Calculated properties

compound, symmetry, functional, remark, formation energy [eV per atom]
Au2CdS2Se2Si, C2, LDA, doubtful: it includes the strain energy of another functional's geometry, -0.2